DFT results

| Crystal | System | Method | Remark | Result |
|---|---|---|---|---|
| the gas-phase reaction [Hf(NHMe)4]2 → 2 Hf(NHMe)4 | - | a collision-limit estimate on PBE0-D3(BJ) | not checked against measurements | log10 of an upper bound on the high-pressure rate constant in s⁻¹ (200 °C) 5.5; log10 of an upper bound on the high-pressure rate constant in s⁻¹ (300 °C) 8.4; log10 of an upper bound on the high-pressure rate constant in s⁻¹ (400 °C) 10.3 |
| 3-layer stack of InSe in AbbA CaaC AbbA stacking | stacking notation starts at the bottom, capitals mark anions | HSE06-D3(BJ) on r²SCAN+rVV10 geometries | not checked against measurements | electrostatic potential step (vacuum above minus below) 0.0 mV; out-of-plane 2D polarization (positive upward) 0.000 pC/m |
| clean tungsten (110) surface | ordered monolayer of the phosphonic acid C10H6F17O3P (R-PO(OH)2 → RPO3H* + ½ H2, R = 1H,1H,2H,2H-perfluorodecyl), coverage 3.54 molecules nm⁻², 1 per surface cell | r²SCAN+rVV10 on rev-vdW-DF2 geometries | not checked against measurements | reaction energy per molecule (from the uncoated surface and the gas, negative if favourable) -3.45 eV; work function of the uncoated surface 5.01 eV |
| gas-phase dissociation Zr(OtBu)4⁻ → Zr(OtBu)3 + OtBu⁻ | - | ωB97M-V//ωB97X-D3(BJ) | not checked against measurements; the ion is at best metastable | dissociation energy at 0 K 2.86 eV |
| Ru(0001) with an adatom | reaction Ru* + 2 HCl(g) + 2 CO(g) → RuCl2(CO)2(g) + H2(g) at the added Ru atom (originally bonded to 3 Ru), 1.57 nm² cell | rev-vdW-DF2//r²SCAN+rVV10 | not checked against measurements; its electronic state is in doubt | overall reaction energy per atom removed -2.43 eV |
| extra cobalt atom in fluorosilicate glass (SiOF) with F content of 7% | q = +1 e, averaged over the simulation cells | r2SCAN | the glass is a bond-switching model | Bader charge of Co (at the transition state of migration) 0.83 e; net spin moment (at the transition state of migration) 2 μB; distance from Co to its nearest atom (at the transition state of migration) 2.06 Å; strain energy of the glass (at the transition state of migration) 0.55 eV |
| isolated Fe⁰–Ni⁰ atom pair | lowest-energy state found, with respect to the isolated atoms | scalar-relativistic ωB97M-V | not checked against measurements | interaction energy (0.25 Å apart) 7816.3 eV; interaction energy (0.3 Å apart) 5047.8 eV; interaction energy (0.35 Å apart) 3440.5 eV; interaction energy (0.4 Å apart) 2424.4 eV; interaction energy (0.45 Å apart) 1662.2 eV; interaction energy (0.5 Å apart) 1157.3 eV |
| amorphous SiO2 with 4.1 OH groups/nm² | O atom (in a molecule with no bond to the surface; bonded to H and P; donating an H bond to O) of intact adsorbed BuPO3H2, surface concentration Γ = 0.69 nm⁻² | r²SCAN on r²SCAN+rVV10 geometries | one small patch, and a learned potential made the glass; the surface is metastable, as it has a lower form | Bader charge of O (ground state) -1.48 e; Bader charge of O (with the core hole, counting its charge) -1.03 e; adsorbate's gain of Bader electrons with the core hole (which overstates the charge transfer) 0.10 |
| amorphous indium gallium zinc oxide with an atomic ratio of In:Ga:Zn = 2:3:1 | O atom (bonded to 2 In and 2 Zn; 3.19 Å from the defect) at an O vacancy holding two H (charge 0; as two H on metals; the missing O was bonded to 2 In, 1 Ga and 1 Zn; nearest metals In at 1.8 Å, Ga at 2.1 Å, Zn at 2.4 Å, In at 2.4 Å and In at 3.4 Å) | LAK on r²SCAN geometries | such values missed their lab check; a learned potential made the glass | quadrupole coupling C_Q of ¹⁷O 1.43 MHz |
| alpha-Al2O3 | Al-site Ca, q = -1 | HSE06 | - | distance from Ca to O (the 3 nearest O) 2.06 Å; stretching force constant between Ca and O (the 3 nearest O) 12.2 eV/Å²; distance from Ca to O (the 4th to 6th nearest O) 2.28 Å; stretching force constant between Ca and O (the 4th to 6th nearest O) 3.5 eV/Å² |
| the reaction CH3C(CH3)OH* → CH3C(CH3)O* + H* on Cu(111) | - | rev-vdW-DF2 | - | O-H distance in the transition state (breaking bond) 1.26 Å; magnitude of the transition state's imaginary frequency (rigid slab) 1137 cm-1; net Bader charge on the adsorbate in the transition state 0.20 e; zero-point correction to the forward barrier -0.23 eV |
| the reaction Mo(CH3C(CH2)(CH3)N)((CH3)3CN)* → Mo((CH3)3CN)* + CH3C(CH2)(CH3)N* on Mo(321) | - | optB88-vdW//rev-vdW-DF2 | the same calculation in rev-vdW-DF2 missed its lab check | activation barrier from the adsorbed reactant 1.48 eV |
| reaction AlH(iPr-amd)* → AlH* + iPr-amd* on Al-terminated θ-CuAl2(001) | iPr-amd: N,N'-diisopropylacetamidinate | harmonic transition-state theory on RPBE//rev-vdW-DF2 | the saddle has no imaginary mode on a rigid slab | log10 of the forward rate constant in s⁻¹ (200 °C) 1.0; log10 of the forward rate constant in s⁻¹ (300 °C) 3.1; log10 of the forward rate constant in s⁻¹ (400 °C) 4.7; log10 of the backward rate constant in s⁻¹ (300 °C, per site at unit coverages) -1.9 |
| O interstitial in amorphous In-Ga-Zn-O (In:Ga:Zn = 2:1:1) | at a site where it rests at charge 0 as a peroxide ion, with O bonded to Zn at 2.09 Å, Zn at 2.13 Å, In at 2.36 Å, and O bonded to Ga at 1.95 Å, Zn at 2.08 Å, In at 2.36 Å | HISS | a learned potential made the glass; not checked against measurements, and a related check on crystals missed; a single hole may be bound too weakly; one site in one model; includes a lasting rearrangement of the glass | transition level below conduction band (0/-1) 0.65 eV; transition level below conduction band (-1/-2) 2.12 eV; transition level above valence band (0/-1) 2.71 eV; transition level above valence band (-1/-2) 1.24 eV |
| reaction Pt(MeCp)(CH3)3(g) + SiH2I2(g) → PtSi(s) + cyclo[C(CH2)CHCHCHCH](g) + 3/2 C2H4(g) + 2 H2(g) + 2 HI(g) | - | CCSD(T) with measured sublimation enthalpies and rev-vdW-DF2's formation energy of the solid | - | reaction enthalpy at 298 K 0.80 eV |
| clean gold (111) surface | ordered monolayer of the phosphonic acid C4H11O3P (R-PO(OH)2 → RPO3H* + ½ H2, R = butyl), coverage 4.58 molecules nm⁻², 1 per surface cell | rev-vdW-DF2 | without the herringbone reconstruction | number of gauche bonds in the tails 0 per cell; mean number of bonds to the surface 2 per molecule; mean bond length from the molecule's O to the surface's Au 2.27 Å |
| Cu_5 cluster on monolayer WS2 | best structure from the search, no reaction with the substrate | rev-vdW-DF2 | the same calculation in r2SCAN+rVV10 missed its lab check | binding energy per atom against isolated adatoms (positive if bound) 1.01 eV; energy to detach one atom as an isolated adatom 1.48 eV; energy per atom relative to the bulk metal 1.46 eV; binding energy per atom against free atoms (positive if bound) 2.13 eV; energy to split into adsorbed clusters of 3 and 2 atoms 1.81 eV |
| monoclinic P21/c phase of HfO2 with 12.5% of its cations replaced by Si plane by plane in adjacent cation planes normal to a of the polar phase | Hf28Si4O64 cell at its equilibrium lattice parameters | LDA | not checked against measurements | shortest edge of the pseudocubic cell 5.029 Å; middle edge of the pseudocubic cell 5.058 Å; longest edge of the pseudocubic cell 5.226 Å |
| SiCl4 adsorbed on Ge(111), with one Cl on each top Ge atom | coverage 0.80 per nm², intact | ωB97M-V//r²SCAN+rVV10 | not checked against measurements | adsorption energy (negative if bound) -0.33 eV |
| gas-phase dissociative electron attachment e⁻ + MoPhCl5 → MoPhCl4⁻ + Cl | - | ωB97M-V//ωB97X-D3(BJ) | not checked against measurements; far from the other functionals | thermochemical threshold energy at 0 K -2.99 eV |
| SiH(NCO) + H⁻ channel of DEA to gaseous SiH2(NCO) | - | PBE0-D3(BJ)//ωB97X-D3(BJ) | not checked against measurements | thermochemical threshold energy at 0 K 2.02 eV |
| WC-type TaN | Ta-site Au | PBEsol | not checked against measurements | lowest principal value of the elastic dipole (positive if it expands the crystal) 0.9 eV; middle principal value of the elastic dipole (positive if it expands the crystal) 10.2 eV; highest principal value of the elastic dipole (positive if it expands the crystal) 10.2 eV |
| reaction Si(OSiH3)F2-OSiH3 + HF + CH3COOH (aq, Si-O cleavage, SiO2 cluster model) | extra explicit H2O: 3, etchant: 1 mol/L, preassociated, mechanism: associative, path: alternative to lowest found | ωB97M-V/SMD//B3LYP-D4 | this method missed its lab check | Gibbs energy barrier at 25 °C (largest rise from the reactants or any minimum reached first) 40.8 kJ/mol |
| reaction of NH3 with SiH2(GeH3)–GeH3 (model compound for SiGe) that cleaves the Si–Ge linkage in aqueous solution | reactants plus 3 explicit H2O, etchant conc. 1 M, direct non-adduct route | ωB97M-V/SMD//B3LYP-D4 | this method missed its lab check | electronic energy of the reactant complex relative to the separated reactants -22.8 kJ/mol; electronic energy of the intermediate relative to the separated reactants (with the bond broken and a new group on the center) 48.8 kJ/mol; electronic energy of the second transition state relative to the separated reactants (H transfer) 83.3 kJ/mol; electronic energy of the product complex relative to the separated reactants -66.0 kJ/mol |